Computed values

With r2SCAN+SOC, we obtain for monoclinic Rb₂Cd₂SnTe₄ (rubidium cadmium tin telluride) (space group C2/m) an energy of formation of -0.76 eV/atom. With DFT-PBEsol, we obtain for tetragonal CsAuH₃ (cesium gold hydride) (space group I4/mmm) an energy of formation of -0.23 eV/atom. With DFT (LDA), we obtain for tetragonal Sr₂PbSnO (strontium lead tin oxide) (space group P4/mmm) an energy of formation of -1.35 eV/atom. Calculations on ZnHg3Se4 (space group Amm2) with DFT-r2SCAN yield an energy of formation of -0.34 eV/atom. With DFT-HSE06, we obtain for tetragonal Br₅MoORb₂ (space group I4mm) an energy of formation of -1.48 eV/atom. Calculations on orthorhombic AsBa₂BiOSr₂ (space group Imm2) with r2SCAN+D3(BJ)-ATM yield an energy of formation of -1.78 eV/atom. With DFT-PBEsol, we obtain for CaAlSi (space group P4/nmm) an energy of formation of -0.36 eV/atom. Calculations on rhombohedral ordered MgSe₀.₄Te₀.₆ (space group R3m) with DFT-PBEsol yield an energy of formation of -0.96 eV/atom. With DFT-HSE06, we obtain for monoclinic As₂Ga₆P₃Sb (space group Cm) an energy of formation of -0.41 eV/atom. Calculations on HfTaS3Se (space group P3m1) with RPA@r2SCAN yield an energy of formation of -1.38 eV/atom. With MS2, we obtain for tetragonal Ag₂GeMgO₄ (space group I4̄) (remark: doubtful: it includes the strain energy of another functional's geometry) an energy of formation of -1.43 eV/atom. With SevenNet-0+D3(BJ) (machine-learned potential), we obtain for Al4O4I3Br (space group Cm) an energy of formation of -2.08 eV/atom. With rVV10, we obtain for rhombohedral Y₂ZnCo₃ intermetallic (space group R3̄m) (remark: doubtful) an energy of formation of -0.21 eV/atom. With PET-OMat-S (machine-learned potential), we obtain for W10CuAg (space group Immm) an energy of formation of 0.35 eV/atom. With SevenNet-l3i5 (machine-learned potential), we obtain for tetragonal HfNi₂B₂ (hafnium nickel boride) (space group I4/mmm) an energy of formation of -0.69 eV/atom. Calculations on orthorhombic ordered CuIn₀.₅Ga₀.₅TeSe (space group Fmm2) with DFT-r2SCAN yield an energy of formation of -0.44 eV/atom. Calculations on orthorhombic ordered Hg₀.₅Mg₀.₅S₀.₇₅Se₀.₂₅ (space group Pmm2) with PET-MAD-S 1.6 (machine-learned potential) yield an energy of formation of -0.92 eV/atom. With rMS-RPBEl, we obtain for monoclinic AgAl₂NaS₂Te₂ (space group C2) an energy of formation of -0.73 eV/atom. Calculations on WPt2S6 (space group C2/m) with DFT-r2SCAN (remark: doubtful: it includes the strain energy of another functional's geometry) yield an energy of formation of -0.39 eV/atom. Calculations on hexagonal BaPtZn intermetallic (space group P6₃/mmc) with SCAN yield an energy of formation of -0.77 eV/atom. With DFT (LDA), we obtain for orthorhombic PtSi₂ (platinum silicide) (space group Pnnm) (remark: doubtful: it includes the strain energy of another functional's geometry) an energy of formation of -0.47 eV/atom. With DFT-r2SCAN, we obtain for Cu2CrO2 (space group P-3m1) (remark: not the ground state) an energy of formation of -1.29 eV/atom. With r2SCAN+SOC, we obtain for orthorhombic SrIn₄AgPd₂ intermetallic (space group Immm) an energy of formation of -0.52 eV/atom. Calculations on trigonal Sc₂CuGa₃ intermetallic (space group P3m1) with MACE-MPA-0 (machine-learned potential) yield an energy of formation of -0.57 eV/atom. With DFT-PBEsol, we obtain for tetragonal Sc₂SeSi (space group P4/mmm) an energy of formation of -1.22 eV/atom. With DFT-r2SCAN, we obtain for monoclinic Al₆Se₅Te (space group C2/m) an energy of formation of -0.39 eV/atom. With MACE-MPA-0 (machine-learned potential), we obtain for tetragonal CaPtSn intermetallic (space group P4/nmm) an energy of formation of -0.77 eV/atom. With DFT-HSE06, we obtain for trigonal ordered Rb₀.₅K₂.₅P (space group P3m1) an energy of formation of -0.22 eV/atom. With DFT (LDA), we obtain for tetragonal CdGa₂SnAs₄ (cadmium gallium tin arsenide) (space group I4̄2m) an energy of formation of -0.18 eV/atom. With r2SCAN+rVV10, we obtain for tetragonal Sc₃PdO (scandium palladium oxide) (space group I4/mcm) (remark: doubtful: it includes the strain energy of another functional's geometry) an energy of formation of -1.76 eV/atom. Calculations on HfZr2BC (space group C2/c) with vdW-DF3-opt1 yield an energy of formation of -0.60 eV/atom. With vdW-DF3-opt1, we obtain for trigonal ordered GeSSe₀.₅Te₀.₅ (space group P3m1) an energy of formation of -0.18 eV/atom.